[HSEsol] orthorhombic BiCuCs₂ (space group Cmcm, #63): computed minimum vertical gap between the valence and conduction bands = 1.43 eV, theoretical density = 5.49 g cm⁻³, energy above the convex hull of competing phases = 33 meV/atom
[r2SCAN] YMnFe (space group Imma): enthalpy of formation = 0.1 eV per atom
[r²SCAN+rVV10] orthorhombic Ni₄Fe₃V (space group Fmmm, #69): cell volume per atom = 11 Å³/atom
[r2SCAN] hexagonal Al₃Er₂C₄ (space group P6₃/mmc, #194): enthalpy of formation = -0.4 eV per atom